| crystal | space group | theory | result |
|---|---|---|---|
| W2Ge | P-31m | LAK | N(E) within ~0.2 eV of EF 0.428 states/eV per atom |
| MnLa2C2 | I4/mmm | DFT-PBEsol | N(E) within ~0.2 eV of EF 0.718 states/eV per atom; spin polarisation near the Fermi level -22.69 %; largest atomic spin magnetic moment 1.778 μ_B |
| ordered CdS0.5Se0.5 | P4/mmm | DFT-PBEsol | N(E) within ~0.2 eV of EF 0.191 states/eV per atom; average band velocity magnitude at EF 3.418 10⁵ m/s |
| WRuCu | I4mm | OFR2 | N(E) within ~0.2 eV of EF 0.936 states/eV per atom; average band velocity magnitude at EF 2.165 10⁵ m/s |